Computed values

Task: estimate the LAK on r²SCAN geometries result for P-4m2 Si<sub>3</sub>Ge doped with 1.5×10²¹ cm⁻³ Al (4.17% of the Si sites) (ordered alloy, periodic array of neutral dopants, site beside 2 Si and 2 Ge, at the undoped r2SCAN lattice, site symmetry mm2, no spin-orbit coupling) (remark: not checked against measurements; another form is close in energy, and other methods may prefer it).
Answer: energy of the conduction valley at 0.33 of the way from Γ to Z relative to the band edge (undoped host) 0.156 eV and change on doping in the energy of the conduction valley at 0.33 of the way from Γ to Z relative to the band edge 0.008 eV

Task: estimate the r²SCAN ΔSCF result for Br on O's site in monoclinic HfO2 [P21/c] (charge +3, on the O site with 3 Hf at 2.04 to 2.14 Å, atom: O with 1 Br at 2.00 Å and 3 Hf at 2.16 to 2.31 Å, 2.0 Å from the defect) (remark: such values missed their lab check).
Answer: O 1s core-level shift relative to the same site in the perfect crystal 1.38 eV, O 1s core-level binding energy shift relative to the average over O sites in the perfect crystal 1.14 eV, initial-state component of the oxygen 1s XPS chemical shift, referenced to the same crystallographic site in the defect-free host 2.12 eV and final-state contribution to the O 1s core-level shift relative to the same site in the perfect crystal -0.74 eV

Q: What does r²SCAN+rVV10//rev-vdW-DF2 give for the reaction NH3* → NH2* + H* on Rh(111) (remark: the same calculation in rev-vdW-DF2 missed its lab check; the slab's lower magnetic state isn't used)?
A: The forward activation barrier from the adsorbed reactant is 1.38 eV and the E<sub>a</sub>,app (from the gas-phase reactant) is 0.12 eV.

Task: estimate the PBEsol on r²SCAN geometries result for Cu on W's site in amorphous W39Si23N38 (mean over sites) (remark: not checked against measurements; a learned potential made the glass; some hops differ from the host atom's; sites were chosen for an easy hop of the host's atom).
Answer: dopant–vacancy pair binding energy, adjacent W vacancy, positive if attractive 0.09 eV and Q − Q<sub>self</sub> for the vacancy hop, with W as the self-diffusing atom (barrier difference less binding) -0.72 eV

Task: estimate the r²SCAN+rVV10 result for a C atom (in C9H24NO3Si, which has no bond to the surface; bonded to 3 H and C; one of 3 alike) of reacted (3-aminopropyl)triethoxysilane (turned into C9H24NO3Si (with H from the slab, with no bond to the surface)) on Ru(0001)-(1×1)-H with H in all fcc hollows (coverage 0.63 per nm²) (remark: other products may be lower).
Answer: interatomic distance between bonded C and H atoms 1.09 angstrom, bond distance R(C–C) 1.51 angstrom and height above the topmost non-hydrogen atom of the adsorbate-free surface 4.1 angstrom

Task: estimate the RPBE on r²SCAN+rVV10 geometries result for one Pb atom on a perfect, vacancy-free 1H-WS<sub>2</sub> ML sheet (freestanding) (remark: the same calculation in r2SCAN+rVV10 missed its lab check).
Answer: E<sub>sheet</sub> + E<sub>free</sub> atom − E<sub>sheet</sub>+atom at the most stable site 0.43 eV and relative energy of the permeation transition state (reference: isolated atom) 8.25 eV

Q: What does HSE06 band edges on the r²SCAN+rVV10 line-up give for a shorted capacitor of wurtzite Al0.67Sc0.33N (0001) between Al(111) electrodes (8 cation planes thick, ordered alloy with zigzag chains of the rarer cation, fcc Al strained to fit the film, abrupt single-domain model, with 1/3 N removed for each outermost cation at its top interface, polarized toward the top interface) (remark: this method missed its lab check; an electrode reconstructed)?
A: The n-type Schottky barrier with polarisation pointing away from the interface is 1.20 eV, the n-type SBH (polarization into the interface) is 0.87 eV, the depth of the valence-band maximum below the electrode Fermi level (P away from the interface) is 2.93 eV and the hole Schottky barrier height with polarization pointing toward the interface is 3.27 eV.

Task: estimate the r²SCAN+rVV10 result for single Na atom on a freestanding h-BN monolayer with a tetravacancy made by removing one nitrogen atom and its three nearest neighbours (where it lands, in a periodic sheet of 68 atoms).
Answer: ε<sub>HOMO</sub> relative to E<sub>vac</sub> on the atom's side -5.78 eV and LUMO energy relative to the vacuum level on the atom's side -5.16 eV

Task: estimate the HSE06 on r²SCAN+rVV10 geometries result for layer-ordered wurtzite AlN with La on 8.33% of cation sites, all in every second (0001) cation layer (stress-free, Al44La4N48 cell, lowest unconstrained path found for polarization reversal in 48 formula units) (remark: not checked against measurements).
Answer: energy barrier for polarization reversal 71.2 meV per formula unit

Q: What does PBE0-D3(BJ)/SMD//B3LYP-D4 give for aqueous Si-O scission with H<sub>3</sub>PO<sub>4</sub> as the etching species (SiF<sub>3</sub>-OSiH<sub>3</sub> cluster for SiO<sub>2</sub>) (3 further explicit waters, etchant at 1 mol/L, associative path) (remark: this method missed its lab check; in ωB97M-V/SMD it lies below a neighboring minimum, so is no barrier from that side)?
A: The free energy of the Si–O bond-forming transition state TS1 relative to the isolated reactants at 25 °C is 25.8 kJ mol⁻¹ and the free energy of the H-transfer transition state TS3 relative to the isolated reactants at 25 °C is 17.8 kJ mol⁻¹.

Task: estimate the DFT (LDA) result for polar orthorhombic (Pca21) Hf0.5Zr0.5O2 with Cd on 3.12% of the cation sites and compensating vacancies on 1.56% of the O sites (stress-free, one quasi-random Zr16Hf15CdO63 cell, lowest unconstrained path found for polarization reversal in 32 formula units) (remark: not checked against measurements).
Answer: energy barrier for polarization reversal 39.1 meV per formula unit

Q: What does HSE06 on r²SCAN geometries give for an O atom (bonded to 2 Ga and 2 Zn; 2.66 Å from the defect) at an O vacancy holding two H (charge 0; as two H on metals; the missing O was bonded to 2 Ga and 2 Zn; nearest metals Zn at 1.8 Å, Ga at 2.0 Å, Ga at 2.1 Å, Zn at 2.3 Å and Ga at 3.3 Å) in amorphous Ga-Zn oxide (Ga:Zn = 5:1) (remark: such values missed their lab check; a learned potential made the glass)?
A: The ¹⁷O quadrupolar coupling constant C_Q is -3.48 MHz.